Task: estimate the DFT (PBEsol) result for Y2ZrTaAs2 (space group Immm, no. 71).
Answer: density of states within about 0.4 eV of the Fermi level 0.737 states/eV per atom, highest zone-centre vibration of the computed cell 243.9 cm⁻¹ and energy of mixing from YZrAs and YTaAs in the I4/mmm structure 16.29 meV/atom

Q: What does hybrid DFT (HSE06) give for Pd5Zn (space group C2/m)?
A: The density of states within about 0.4 eV of the Fermi level is 0.792 states/eV per atom.

Q: What does DFT (r2SCAN) give for InSn2Te3 (space group C2/m, no. 12)?
A: The density of states within about 0.4 eV of the Fermi level is 0.342 states/eV per atom.

Task: estimate the DFT-LDA result for CoAl (space group P213).
Answer: density of states within about 0.4 eV of the Fermi level 0.950 states/eV per atom

Task: estimate the DFT (PBEsol) result for Nb2Ni3RhAl6 (space group I4mm) (at 10 GPa).
Answer: density of states within about 0.4 eV of the Fermi level 0.456 states/eV per atom

Q: What does DFT-LDA give for vanadium(II) sulfide (VS) (space group P-6m2, no. 187)?
A: The density of states within about 0.4 eV of the Fermi level is 0.656 states/eV per atom.

Q: What does hybrid DFT (HSE06) give for CaCl2-type ruthenium oxide?
A: The density of states within about 0.4 eV of the Fermi level is 0.224 states/eV per atom and the highest zone-centre vibration of the computed cell is 720.5 cm⁻¹.

Task: estimate the vdW-DF2 result for B2 lithium auride (1/1 SL).
Answer: density of states within about 0.4 eV of the Fermi level 0.225 states/eV per atom

Q: What does SCAN give for NbIr3 (space group P63/mmc, no. 194)?
A: The density of states within about 0.4 eV of the Fermi level is 0.363 states/eV per atom.

Q: What does r2SCAN+D3(BJ) give for SnMo3S2Se6 (space group P3m1)?
A: The density of states within about 0.4 eV of the Fermi level is 0.167 states/eV per atom.

Q: What does hybrid DFT (HSE06) give for IrC2 (space group Immm, no. 71)?
A: The density of states within about 0.4 eV of the Fermi level is 0.266 states/eV per atom.

Q: What does hybrid DFT (HSE06) give for Ca4Rh2NiPdZn2 (space group Cm, no. 8)?
A: The density of states within about 0.4 eV of the Fermi level is 0.324 states/eV per atom and the energy of mixing from Ca2RhPdZn and Ca2RhNiZn in the Imm2 structure is 3.249 meV/atom.

Task: estimate the HISS+SOC result for Sr2CaIn3Bi6 (space group C2/m, no. 12).
Answer: density of states within about 0.4 eV of the Fermi level 0.413 states/eV per atom

Q: What does DFT (PBEsol) give for Sc2HfIn3 (space group P4/mmm) (remark: doubtful: the cells may be in different spin or electronic states, so their differences needn't come from the stated change)?
A: The density of states within about 0.4 eV of the Fermi level is 0.829 states/eV per atom.

Task: estimate the hybrid DFT (HSE06) result for La6BiO12 (space group R-3, no. 148).
Answer: density of states within about 0.4 eV of the Fermi level 0.704 states/eV per atom

Q: What does DFT (PBEsol) give for Y2Zn4AlGa3 (space group C222, no. 21)?
A: The density of states within about 0.4 eV of the Fermi level is 0.250 states/eV per atom, the shear modulus (Hill average) is 52.11 GPa, the Young's modulus (Hill average) is 130.6 GPa, the highest zone-centre vibration of the computed cell is 300.2 cm⁻¹, the energy of mixing from YZn2Ga2 and YZn2Al2 in the I4/mmm structure is -1.230 meV/atom and the Poisson's ratio (Hill average) is 0.253.